Calculated properties

* InGa2P2Sb (I-4m2), (100) surface, 8.2 Å film: DFT-r2SCAN (remark: doubtful: it includes the strain energy of another functional's geometry) surface energy γ 0.65 J m-2
* ScPdZnAl(110) surface (F-43m), 11.3 Å film: PET-OMAD-S (machine-learned potential) surface energy γ 1.30 J m-2
* MoP(11-20) surface (P-6m2), 4.8 Å film: PET-OMAD-S (machine-learned potential) surface energy γ 2.48 J m-2
* AgLiS(100) surface (Cmcm), 4.5 Å film: DFT-PBE surface energy γ 0.36 J m-2